Simulation summary

According to r2SCAN, the 14 non-hydroxyl O atoms (those within 4 Å of the defect) at interstitial H (charge +1; as a hydroxyl; nearest metals Ga at 2.4 Å, Ga at 2.5 Å, Ga at 2.8 Å, Ga at 3.0 Å and Ga at 3.1 Å) in a-Ga2O3 (remark: not checked against measurements; a learned potential made the glass; includes a lasting rearrangement of the glass; without the cell's charged background, about 0.2 eV higher per unit of positive charge) has an initial-state ⟨EB(defect) − EB(no defect)⟩ for the O 1s level of the same atoms of 0.21 eV.

According to r2SCAN, the 96 O atoms in amorphous Ga-Zn mixed oxide with a molar Ga-to-Zn ratio of 2:1 (pristine, quenched model 4) (remark: not checked against measurements; a learned potential made the glass) has a mean initial-state O 1s BE shift of the 4 atoms with 2 Ga nearest neighbors (vs. the overall O mean) of -0.60 eV, a site-averaged O 1s binding energy shift ΔEB without final-state effects for the 48 atoms with a first coordination shell of 2 Ga and 1 Zn, relative to the overall O average of -0.05 eV, a site-averaged O 1s binding energy shift ΔEB without final-state effects for the 4 atoms with a first coordination shell of 2 Ga and 2 Zn, relative to the overall O average of 0.49 eV, a mean initial-state O 1s BE shift of the 21 atoms with 3 Ga nearest neighbors (vs. the overall O mean) of 0.14 eV, a site-averaged O 1s binding energy shift ΔEB without final-state effects for the 11 atoms with a first coordination shell of 1 Ga and 2 Zn, relative to the overall O average of -0.42 eV and a site-averaged O 1s binding energy shift ΔEB without final-state effects for the 5 atoms with a first coordination shell of 1 Ga and 3 Zn, relative to the overall O average of 0.60 eV.

At the r2SCAN level, the 11 O atoms (those within 4 Å of the defect) at an O vacancy (charge 0; the missing O was bonded to 1 In and 2 Ga; nearest metals Ga at 1.5 Å, Ga at 1.8 Å, In at 2.9 Å, In at 2.9 Å and Zn at 3.2 Å) in amorphous 1:2:1 indium-gallium-zinc oxide (remark: not checked against measurements; a learned potential made the glass) shows an initial-state ⟨EB(defect) − EB(no defect)⟩ for the O 1s level of the same atoms of -0.03 eV.